Computed values

Calculations on an atomically thin sheet of In2SeS (space group P6_3mc, No. 186) (2-layer slab) with DFT-LDA yield a conduction band minimum below the vacuum level of 4.8 eV. Calculations on a (100) slab of Rb2NiAs2 (space group Cmcm, No. 63) (slab thickness = 6.8 Å) with HSE yield a conduction band minimum below the vacuum level of 1.1 eV.